Computed values

Q: What does DFT-PBEsol give for hexagonal La(OH)3?
A: The mean atomic volume is 9.9 Å3/atom.

Q: What does DFT-r2SCAN give for TcPtB in R-3m?
A: The net spin moment is 0.00 μB per atom.

Task: estimate the DFT-r2SCAN result for AgZnAl in Ama2.
Answer: formation enthalpy -0.01 eV/atom

Q: What does DFT-r2SCAN give for Rh3H8 in Pm-3m?
A: The crystallographic density D_x is 7.11 g/cm³, the cohesion energy is 3.21 eV/atom and the D(E_F) is 0.29 per eV per atom.